Simulation summary

When an interstitial nickel atom (Ni$_\text{i}$) in cubic BN in F$\bar{4}$3m (charge state q = 0) is calculated with r2SCAN, the distance between Ni and its 4th closest B neighbour is 1.99 Å.
When interstitial Ni in zinc-blende BP in F-43m (neutral) is calculated with HSE06, the Ni–B distance to the 4 nearest B neighbors is 2.04 Å, the radial force constant k$_r$ between Ni and each of its 4 nearest B neighbours is 6.6 eV/Å², the Ni–P distance to the 6 nearest P neighbors is 2.32 Å and the radial force constant k$_r$ between Ni and each of its 6 nearest P neighbours is 2.9 eV/Å².